First-principles data

Compound  Space group  System  Functional  Formation enthalpy [eV]
SrPbSn2O6  Imm2  neutral V_Sn, 30-atom cell, chemical potentials of the pure elements  SevenNet-0 (machine-learned potential)  6.13